DFT results

Formula; Space group; observed; Functional; Result
KAlF₄; #14; -; DFT (r2SCAN); "theoretical density 3.04 g/cm3; cohesion energy 4.98 eV per atom"
BaZn2P2; I4/mmm; -; DFT (r2SCAN); "theoretical density 5.15 g/cm3; formation energy ΔEcp relative to the most competing phases 25 meV per atom; cohesion energy 3.17 eV per atom"
inverse perovskite LiSrH₃; -; density 2.877 g/cm³ (perovskite, X-ray powder diffraction); r2SCAN+rVV10; "theoretical density 3.00 g/cm3; formation energy ΔEcp relative to the most competing phases -27 meV per atom; cohesion energy 2.75 eV per atom"
CaRhAs; Pnma; -; DFT (r2SCAN); "theoretical density 6.44 g/cm3; formation energy ΔEcp relative to the most competing phases 28 meV per atom; cohesion energy 4.44 eV per atom; total density of states (TDOS) at EF 0.44 per eV per atom"